Simulation summary

Formula & Symmetry & Case & Theory & Remark & Defect formation energy [eV] \\
\hline
In$_{2}$BPAs$_{2}$ & Imm2 & neutral B monovacancy (VB), 30-atom simulation cell, with respect to the elemental phases & r²SCAN+SOC & doubtful: it includes the strain energy of another functional's geometry & -0.59 \\